First-principles data

Within r²SCAN, interstitial H in amorphous InGaZnO4 (cooled at 270 K/ps) (mean over O sites bonded to 1 Ga + 2 Zn) (remark: a learned potential made the glass; not checked against measurements) is found to have an energy relative to the mean O site, charge state +1 of -0.26 eV.